1. dissociation of adsorbed O3 into adsorbed O2 and O on O-precovered Ru(0001) (9.8 O atoms per nm²), supercell area of 1.02 nm²: harmonic transition-state theory on optB88-vdW//rev-vdW-DF2 (remark: the same calculation in rev-vdW-DF2 missed its lab check on clean surfaces' barriers; no saddle was found on the path) log10 of the backward rate constant in s⁻¹ (300 °C, per site at unit coverages) -5.1, log10 of the reaction probability per collision from the gas (300 °C, if the layer doesn't block it) 0.0
2. HfO2/SiO2 on Si(110), Si dangling bond (backed by three Si, a centre of the Pb family) near the interface, 0.9 Å into the Si from interface 4, the lower (110) face of Si against SiO2: HISS (remark: one site in one model; shallow levels aren't counted) stable charge with the Fermi level at the VBM of Si 1 e, stable charge with the Fermi level at the CBM of Si -1 e
3. H-covered GaN(000-1), reaction Mg(C5H5)2(g) + H* → MgC5H5* + C5H6(g) (exchange with a surface group; the molecule's C atom bonds to the surface group's H atom, and the rest of the molecule stays on the surface) at a surface N atom, H on three top atoms in four, 1.05 nm² cell: RPBE//r²SCAN+rVV10 (remark: not checked against measurements; includes a rearrangement after desorption) desorption energy of the gaseous product -1.34 eV
4. aqueous-phase reaction of HF with Si(SiH3)2F-SiH3 (Si cluster model) that breaks the Si-Si bond, 3 extra explicit H2O, [etchant] = 1 M, associative pathway: LC-ωPBE-D3(BJ)/SMD//B3LYP-D4 (remark: this method missed its lab check; the vibrations don't confirm a saddle) Gibbs energy of the second transition state relative to the separated reactants (Si-Si breaks and H transfer, 25 °C) 104.5 kJ/mol